Simulation summary

Q: What does r2SCAN+rVV10 give for the reaction Ge-O + NH3 → Ge-NH2 + H-O of one molecule with one Ge-O bond in non-crystalline GeO2 (before the molecule approaches to attack Ge with 4 O neighbours, at one 1.75 Å bond chosen for a low-lying transition state, the departing O joined to 2 Ge at 160° to the bond) (remark: a learned potential made the glass)?
A: The attacked-Ge Bader charge is 2.52 e and the Bader charge of the leaving oxygen is -1.30 e.